DFT (PBEsol) gives the (010) face of Cs2SbTl (P21/m) (7.1 Å thick film) an ionization energy of 2.39 eV.
DFT (r2SCAN) gives the (100) face of Co2Ge2Pd (P4/mbm) (13.6 Å thick film) (remark: doubtful) an avg. NN distance r_NN of 2.447 Å, a distance between the top and bottom atomic planes of the slab of 12.41 Å and a minimum distance between any two atoms of 2.400 Å.
DFT (PBEsol) predicts that Ag3As8AuIn4 (P-1) has an atomic volume of 21.7 Å3/atom.
hybrid DFT (HSE06) predicts that the (001) face of CCrN2Ti2 (Immm) (13.3 Å thick film) has a magnetic moment of 0.46 μB per atom.
hybrid DFT (HSE06) predicts that the (110) face of F6NaRb2Ru (Fm-3m) (9.0 Å thick film) has an electron affinity (EA) of 3.49 eV.
BEEF-vdW predicts that Cl6CsV (F-43m) has a calculated direct band gap of 1.036 eV.
optB86b-vdW predicts that a free-standing 2D crystal of HfS4Se2Sn2 (C2/m) (2-layer-thick film) has an electron effective mass of 0.62 m0.
DFT (r2SCAN) predicts that F6IrK (R-3m) (remark: doubtful) has an electron effective mass of 6.19 m0.
HISS gives the (001) face of GeTiZr (I4/mmm) (14.8 Å thick film) a work function φ of 3.33 eV.
rigid-ion Morse (force field) predicts that O8Sr6Ti (Fm-3m) has an atomic volume of 17.2 Å3/atom.
r2SCAN+SOC gives a neutral platinum interstitial in PtSc6Sn2 (P31m) (supercell of 27 atoms) a density of states within about 0.4 eV of the Fermi energy of 0.979 states/eV per atom.
PET-OMat-S (machine-learned potential) gives BiCa2CdSb (Cmc21) a lowest zone-center optical phonon frequency (negative if imaginary) of 34.04 cm-1.
PET-OMAD-S (machine-learned potential) gives NaAg5As2S8 (Pm) a transverse sound velocity v_t of the polycrystalline aggregate of 1.643 km/s and a Θ_D (elastic) of 195.9 K.
hybrid DFT (HSE06) gives a carbon-for-nitrogen substitution (site 2 of 2) in B5N3P2 (Imm2) (1/21 substitution) (remark: doubtful: the cell isn't fully relaxed) a calculated maximum gap around the Fermi energy of 0.376 eV and a calculated ε(lowest unoccupied) − ε(highest occupied) of 0.000 eV.
DFT (LDA) predicts that a tin-for-aluminum substitution in AlSb3Zr5 (P63/mcm) (1/4 substitution) (remark: doubtful: it includes the strain energy of another functional's geometry) has a substitution energy of 0.23 eV.
r2SCAN+D3(BJ) gives a free-standing 2D crystal of CNb2Se2 (P-3m1) (1-layer slab) a density of states within about 0.2 eV of the Fermi energy of 0.184 states/eV per atom.
BEEF-vdW gives a neutral hafnium vacancy in HfInPd2 (P4/mmm) (supercell of 32 atoms) a density of states within about 0.4 eV of the Fermi energy of 0.544 states/eV per atom.
DFT (r2SCAN) predicts that Pb7RuSn (P-6) has a ρ of 10.96 g/cm³, an avg. NN distance r_NN of 3.105 Å, a lattice constant a of 9.061 Å, a length of lattice vector c of 3.559 Å, a mean Sn NN distance of 3.368 Å and a mean Pb NN distance of 3.105 Å.
PET-OMat-S (machine-learned potential) predicts that a tantalum-for-vanadium substitution in B2Mg2Rh5V (P4/mbm) (1/4 substitution) has a substitution energy of -0.34 eV.
GAM gives a (010)-oriented film of ScZn3Zr (~13 Å thick, indexed on the ordered crystal's axes) a density of states within about 0.2 eV of the Fermi energy of 0.920 states/eV per atom.
TPSS predicts that the (100) surface of Ga3Al2P5 (Imm2) (7.7 Å film) (remark: doubtful: it includes the strain energy of another functional's geometry) has a surface energy σ of 0.81 J/m².
r2SCAN+SOC predicts that the (001) face of epsilon-Au3In (5.1 Å thick film) (remark: doubtful: it includes the strain energy of another functional's geometry) has a surface energy σ of 0.55 J/m².
hybrid DFT (HSE06) gives Au6Ba2Sr (P6/mmm) a calculated electronic band gap of 0.00 eV.
HSEsol gives the (100) surface of Cd4HgSe5 (I-4m2) (6.5 Å film) a calculated electronic band gap of 1.98 eV.
hybrid DFT (HSE06) predicts that SrPtAl2Si (I4mm) (remark: doubtful: it includes the strain energy of another functional's geometry) has an E_f of -0.84 eV per atom.
hybrid DFT (HSE06) gives the (100) face of Ca2Cl5Rb (Immm) (4.2 Å thick film) a calculated electronic band gap of 5.92 eV.
SevenNet-0 (machine-learned potential) predicts that Hf substituting for Nb (next to 3 S and 3 Se) in Li2Nb2Se3S (P3m1) (1 in 8) has a substitution energy of -0.70 eV.
vdW-DF gives Mn3Nb2Pt (R-3m) a density of states within about 0.4 eV of the Fermi energy of 1.093 states/eV per atom.
DD-RSH-CAM predicts that a manganese-for-zinc substitution in Cu2S4SnZn (I-4) (1/4 substitution) has a calculated maximum gap around the Fermi energy of 1.615 eV, a calculated ε(lowest unoccupied) − ε(highest occupied) of 1.615 eV, a net spin magnetisation per cell of 5 Bohr magnetons and a maximum spin magnetic moment on a single atom of 4.531 Bohr magnetons.
hybrid DFT (HSE06) gives CaCu4MgSe6Si2Te2 (Cm) an electron effective mass of 0.19 m0.
HISS gives the (110) face of KLiMgO2 (C2/m) (9.5 Å thick film) an electron affinity (EA) of 1.08 eV.
DFT (r2SCAN) gives In4Hf2SnO12 (P1) an E_f of -2.47 eV per atom.